Computed values

interstitial F at the Σ5 symmetric tilt grain boundary (310)[001] in NiSi2 with the fluorite (CaF2) structure, solute concentration at the boundary of 1 atom/0.92 nm² by r²SCAN (remark: not checked against measurements) → E_seg,min (bulk interstitial reference in NiSi2, negative = bound) -2.40 eV